Computed values

Compound	Space group	Functional	Result
Mg8Cu2AlZn	P422	PET-OMat-S (machine-learned potential)	arithmetic mean of the Voigt and Reuss shear moduli 16.73 GPa; isotropic Young's modulus in the Voigt–Reuss–Hill (VRH) scheme 45.11 GPa; highest phonon frequency at q = 0 for the cell used in the calculation 293.9 cm⁻¹; mixing energy relative to Mg4CuZn and Mg4CuAl in the I422 structure 0.200 meV atom⁻¹; ν (Hill average) 0.348
SrCaSi	F-43m	PET-OMat-S (machine-learned potential)	arithmetic mean of the Voigt and Reuss shear moduli 19.78 GPa; isotropic Young's modulus in the Voigt–Reuss–Hill (VRH) scheme 49.20 GPa; elastic stiffness c11 73.54 GPa; elastic stiffness c12 11.20 GPa; elastic stiffness c44 14.47 GPa; ν (Hill average) 0.244
Al4BAs5	R3m	SevenNet-0 (machine-learned potential)	arithmetic mean of the Voigt and Reuss shear moduli 32.18 GPa; isotropic Young's modulus in the Voigt–Reuss–Hill (VRH) scheme 83.54 GPa; elastic stiffness c11 111.6 GPa; elastic stiffness c12 47.79 GPa; elastic stiffness c13 41.78 GPa; elastic stiffness c33 136.2 GPa
Pb3SnS3Se	R3m, #160	DFT (PBEsol)	arithmetic mean of the Voigt and Reuss shear moduli 32.08 GPa; isotropic Young's modulus in the Voigt–Reuss–Hill (VRH) scheme 81.15 GPa; elastic stiffness c11 98.75 GPa; elastic stiffness c12 29.74 GPa; elastic stiffness c13 44.55 GPa; elastic stiffness c33 81.97 GPa